First-principles data

With r²SCAN+SOC, we obtain for a neutral native C interstitial (C_i) in Zr3CN2 [P-6m2] (36-atom simulation cell) a mean density of states in a window of roughly ±0.4 eV centred on E_F of 0.262 states/eV per atom. Calculations on a neutral Zr vacancy defect (VZr) (8-fold site) in ScZr3Sn2 [P-4m2] (24-atom simulation cell) with vdW-DF3-opt1 yield a mean density of states in a window of roughly ±0.4 eV centred on E_F of 0.961 states/eV per atom. Calculations on Al substituting for Ge (site 3 of 6) in SnGe5 [P-4m2] (1 in 20) with r²SCAN yield a mean density of states in a window of roughly ±0.4 eV centred on E_F of 0.146 states/eV per atom. With LDA, we obtain for a Zr atom occupying a Ta lattice site (ZrTa) (site 2 of 2) in Ta4GaGeC2 [P-6m2] (1 of 16 replaced) a mean density of states in a window of roughly ±0.4 eV centred on E_F of 0.414 states/eV per atom. With r²SCAN+rVV10+SOC, we obtain for an Ag atom occupying an In lattice site (AgIn) in Hf2Nb2In [I4/mmm] (1 of 5 replaced) a mean density of states in a window of roughly ±0.4 eV centred on E_F of 0.874 states/eV per atom. Calculations on neutral O in an interstitial position (O_i) in IrAg2CuAl4 [P3m1] (32-atom simulation cell) with PBEsol yield a mean density of states in a window of roughly ±0.4 eV centred on E_F of 0.271 states/eV per atom. With rev-vdW-DF2, we obtain for TaNiCuZn [F-43m] a mean density of states in a window of roughly ±0.4 eV centred on E_F of 0.452 states/eV per atom. With BLYP, we obtain for a B atom occupying a S lattice site (BS) in Ti2InS [R3m] (1 of 7 replaced) a mean density of states in a window of roughly ±0.4 eV centred on E_F of 0.724 states/eV per atom. With PBEsol, we obtain for a neutral In-on-Zn antisite defect (InZn) in Zr2ZnIn [P4/mmm] (32-atom simulation cell) a mean density of states in a window of roughly ±0.4 eV centred on E_F of 0.779 states/eV per atom. Calculations on MgSnIn4Se8 [R3m] with HSE06 yield a mean density of states in a window of roughly ±0.4 eV centred on E_F of 0.145 states/eV per atom. Calculations on ZrGa2 [Cmmm] with PBEsol yield a mean density of states in a window of roughly ±0.4 eV centred on E_F of 0.355 states/eV per atom. Calculations on Ca2IrInN [P4/mmm] with OFR2 yield a mean density of states in a window of roughly ±0.4 eV centred on E_F of 0.452 states/eV per atom.